[PBEsol] AgCo₂Cu₂In in P-6m2: total magnetic moment per atom = 0.44 μB/atom
[BEEF-vdW] Al₄Cu₂Ru in Cmmm: elastic Debye temperature θD = 499.0 K
[SG4] Cd₄HgTe₆Zn in P3m1: K0 = 42 GPa
[rVV10] Ar in R-3m: G_VRH = 2.35 GPa, E_VRH = 6.04 GPa, E − E_fcc = -0.01 meV atom⁻¹, polycrystalline Poisson's ratio ν (Hill average) = 0.283; vs lab value: Ar (solid, Fm-3m): shear modulus 1 GPa (76.8 K, Hill average of single-crystal elastic constants), Young's modulus 3.5 GPa (0 K), Poisson's ratio 0.25 (0 K, sonic)